First-principles data

crystal; symmetry; theory; Ni quadrupolar coupling constant CQ (absolute value) [MHz]; highest NQR transition frequency for Ni [MHz]
La8CoNiIr2; Cmmm; r2SCAN meta-GGA; 26.8; 14.2